Computed values

Formula; Space group; Functional; Formation enthalpy [eV atom⁻¹]
intermetallic MgIn3; Pmmn; DFT (PBE); -0.03
intermetallic Hf8Pd11; C2/m; DFT (r2SCAN); -0.68
La2NiVO6; P21/c; DFT (r2SCAN); -2.99
tungsten rhenium boride (W3Re4B3); P6_3mc; DFT (r2SCAN); -0.25